DFT results

bare Ge(100), with buckled dimers (p(2×2)), reaction PH2(tBu) → PH(tBu)* + H* (PH2(tBu) = (tert-butyl)phosphine), 1.28 nm² cell / r2SCAN+rVV10 / newly formed P-Ge bond length in the product 2.33 Å / newly formed H-Ge bond length in the product 1.54 Å